First-principles data

Calculations on a neutral Ga-on-Y antisite (Ga_Y) in YRuGa (#187) (36-atom cell, chemical potentials of the pure elements) with r²SCAN yield an energy of formation of 1.9 eV. Calculations on a neutral Cd vacancy (V_Cd) (site 4 of 5) in Cd5ZnS4Se2 (#8) (24-atom cell, chemical potentials of the pure elements) with r2SCAN+D4 (remark: doubtful: it includes the strain energy of another functional's geometry) yield an energy of formation of 4.3 eV. With rev-vdW-DF2, we obtain for a neutral Ca-on-Sn antisite (Ca_Sn) in Ca4SnP (#123) (24-atom cell, chemical potentials of the pure elements) (remark: doubtful: it includes the strain energy of another functional's geometry) an energy of formation of 5.1 eV. Calculations on a neutral Se vacancy (V_Se) in Sb2SeTe2 (#11) (40-atom cell, chemical potentials of the pure elements) with r2SCAN+D4+SOC (remark: doubtful: it includes the strain energy of another functional's geometry) yield an energy of formation of 1.5 eV. With PBEsol, we obtain for a neutral Bi-on-Pd antisite (Bi_Pd) (site 7 of 7) in Pd14CuBi (#38) (32-atom cell, chemical potentials of the pure elements) an energy of formation of -0.6 eV. Calculations on a neutral S vacancy (site 5 of 6) in Sn4S6SeTe (P3m1) (36-atom cell, from the pure elements) with PET-OMAD-S (machine-learned potential) (remark: doubtful: it includes the strain energy of another functional's geometry) yield an energy of formation of 1.4 eV. Calculations on a neutral Lu vacancy (V_Lu) in LiLuNiGe (#216) (32-atom cell, chemical potentials of the pure elements) with HSE06 (remark: doubtful: it includes the strain energy of another functional's geometry) yield an energy of formation of 0.7 eV. With r²SCAN, we obtain for a neutral Fe-on-Hf antisite in MgHfFe4 (F-43m) (24-atom cell, from the pure elements) (remark: doubtful) an energy of formation of 1.5 eV. Calculations on a neutral Ga vacancy (V_Ga) (next to 1 Hf and 8 Ti) in HfTi3Ga2 (#26) (24-atom cell, chemical potentials of the pure elements) with HSE06 (remark: doubtful: it includes the strain energy of another functional's geometry) yield an energy of formation of 2.9 eV. Calculations on a neutral Sn-on-Au antisite (next to 1 Ag, 6 In and 1 Sn) in AgIn6Au5Sn3 (P1) (30-atom cell, from the pure elements) with MS-PBEl (remark: doubtful: it includes the strain energy of another functional's geometry) yield an energy of formation of 1.1 eV. With HSE06, we obtain for a neutral native Pd interstitial (Pd_i) in Pd3Sb2 (#72) (30-atom cell, Pd-rich growth conditions) (remark: doubtful: it includes the strain energy of another functional's geometry) an energy of formation of 0.0 eV. With SevenNet-l3i5+D3(BJ) (machine-learned potential), we obtain for a neutral native Se interstitial (Se_i) in BeZnSe2 (#8) (32-atom cell, chemical potentials of the pure elements) an energy of formation of 1.9 eV.